hexagonal In2CO [P-6m2, no. 187] / DFT-PBEsol / density of states N(E) averaged over approximately E_F ± 0.2 eV: 0.120 states/eV per atom / isotropic shear modulus μ (Hill approximation): 42.30 GPa / Hill Young's modulus E_H: 113.6 GPa / c11: 164.8 GPa / c12: 122.3 GPa / c13: 74.88 GPa